Calculations on triclinic NH₄Na₂Tl₃Be₂InAlF₁₄ (No. 1) (gap: G0W0) with G0W0 from r2SCAN yield a minimum vertical gap from one-shot GW before the excitonic correction of 7.03 eV.

With G0W0 from r2SCAN, we obtain for cubic KNdTi₂O₆ (No. 225) (gap: G0W0) (remark: 4f levels left out) a minimum vertical gap from one-shot GW before the excitonic correction of 3.43 eV.